r²SCAN on HSE06 geometries gives the complex formed by Ga-site Sc and Ga-site Mn in wurtzite gallium nitride in P6$_3$mc (charge 0, spin 2, about Cs symmetry, nucleus: Ga with 4 N at 1.94 to 1.95 Å, 3.28 Å from the atom with the most spin, mean of 2 alike) a ⁶⁹Ga quadrupole coupling constant of 5.07 MHz and a Voronoi spin population of the atom of 0.008 electrons.